* hexagonal NdHI<sub>2</sub> in P6<sub>3</sub>/mmc, No. 194: LDA maximum local spin moment 3.107 Bohr magnetons
* orthorhombic MnAlF<sub>5</sub> in Immm, No. 71, +2.4% biaxial strain in the (100) plane: PBEsol+U+SOC maximum local spin moment 4.695 Bohr magnetons, largest absolute orbital contribution to an atom's magnetic moment 0.000 Bohr magnetons [measured: unstrained MnAlF5 (phase not stated): ordered moment = 4.05 μB (for Mn, 1.2 K)]